Simulation summary

## cesium hydride (CsH) [I4/mcm, #140]
r²SCAN results
ΔHf: -0.21 eV/atom
measured: CsH (Fm-3m): formation enthalpy = -13.48 kcal/mol (298 K, dissociation pressure)

## NdMg6Pt3 [P-6m2, #187]
r²SCAN results
ΔHf: -0.62 eV/atom

## AgCuB2S4 [I-4, #82]
r²SCAN results
ΔHf: -0.35 eV/atom

## FeSi [P21/c], no spin
r²SCAN results
ΔHf: -0.18 eV/atom
measured: FeSi (P213): formation enthalpy = -80.3 kJ/mol (298 K)